According to OFR2, AuOSY (Cmme) (biaxially strained by +1% in the (001) plane) has a m_e* of 1.17 m0. According to GLLB-SC, CaMg5Se6 (C2/m) has a m_e* of 0.39 m0.